Calculated properties

PET-MAD-S 1.6 (machine-learned potential) predicts that W4S5Se3 (P3m1) (remark: doubtful: it includes the strain energy of another functional's geometry) has an E_f of -0.80 eV per atom.

GGA-PBE predicts that a free-standing 2D crystal of Ga2In2Se3Te (strained +1.5% along both in-plane axes) (remark: doubtful) has an E_vac − E_CBM of 4.23 eV.

r2SCAN+D3(BJ) predicts that TaMo3S8 (Imm2) (-1.5% biaxial strain in the (010) plane) has a cell length a of 3.165 Å, a cell length b of 24.51 Å, a unit cell dimension c of 5.486 Å, a density ρ of 5.658 g/cc, an average distance from each atom to its closest neighbor of 2.401 Å and a min. Ta–1NN distance of 2.421 Å.

DFT-LDA gives monoclinic Ge4SSe3 (Pm) a mean atomic volume of 20.8 Å^3/atom.

GGA-PBEsol predicts that RuPtMn2 (F-43m) (remark: not the ground state; doubtful) has a density ρ of 12.58 g/cc, an average distance from each atom to its closest neighbor of 2.592 Å, a cell length a of 5.985 Å and a mean distance between the ruthenium site and the 8 closest atoms of 2.592 Å.

GGA-PBEsol predicts that orthorhombic MnPdS2 (Pmm2) (remark: not the ground state) has a density ρ of 5.136 g/cc, an average distance from each atom to its closest neighbor of 2.299 Å, a cell length a of 3.416 Å, a cell length b of 6.256 Å, a unit cell dimension c of 6.823 Å and a mean distance between the manganese site and the 4 closest atoms of 2.304 Å.

HSE06@PBE gives GeSi3O8 (P3m1) a computed min. direct gap of 6.532 eV.

HSE06 hybrid DFT gives ScVF6 (P-31m) a net spin moment of 0.25 μB per atom.

LAK predicts that trigonal Nb2TaVN4 (P3m1) has a computed energy band gap of 0.00 eV.

revPBE gives AlScO3 (Pm-3m) an electron effective mass m* of 0.65 m0.

GGA-PBE gives CaCu3Zn2 (Cmmm) a cell length a of 5.254 Å, a cell length b of 8.910 Å, a unit cell dimension c of 4.130 Å, a density ρ of 6.210 g/cc, an average distance from each atom to its closest neighbor of 2.618 Å and a min. Cu–1NN distance of 2.523 Å.

Tersoff (force field) predicts that trigonal GeSi3 (P3m1) (-1.2% equibiaxial strain in (0001)) has a mean atomic volume of 20.3 Å^3/atom.

DFT-LDA predicts that trigonal Mg3SeTe2 (P3m1) (-0.5% equibiaxial strain in (0001)) has a mean atomic volume of 30.4 Å^3/atom.

PET-OMat-S (machine-learned potential) gives NiAg (P-6m2) a mean atomic volume of 14.3 Å^3/atom.

GGA-PBE predicts that tetragonal ScLaZnO4 (I4mm) has a direction-averaged hole mass mh (harmonic mean) of 0.705 m0.

DFT-LDA predicts that monoclinic AlInN2 (Cm) (+1.5% [100] uniaxial strain) has an electron effective mass m* of 0.18 m0.

HSE06@PBE predicts that hexagonal Ba2CsAsCl2 (P-6m2) (+2.25% [11-20] uniaxial strain) has a computed energy band gap of 1.61 eV.

GGA-PBEsol predicts that hexagonal Ag6CSe (P-6m2) (at 12 GPa) has a DOS within ~0.2 eV of EF of 0.271 states/eV per atom.

GGA-PBE gives monoclinic RbCs5Br6 (P2/m) a min. Br–1NN distance of 3.717 Å and a maximum distance from Br to its first-shell neighbors of 4.453 Å.

PBE+D4 gives LaBiIn2O6 (R32) a direction-averaged hole mass mh (harmonic mean) of 2.121 m0.

PET-OMat-S (machine-learned potential) predicts that rhombohedral Hf3TaN4 (R-3m) (at 1.5 GPa) has a mean atomic volume of 11.3 Å^3/atom.

GGA-PBE predicts that orthorhombic NiCdO2 (Pmmm) has a largest single-site spin moment (m_max) of 1.423 μ_B.

PET-OMat-S (machine-learned potential) gives NaLiI6O16 (P-4) (at 10 GPa) a mean atomic volume of 12.7 Å^3/atom.

LAK predicts that orthorhombic TiNb2HfO8 (Cmm2) (+1.5% equibiaxial strain in (010)) (remark: doubtful) has a spin polarization ratio near the Fermi energy of 91.99 %.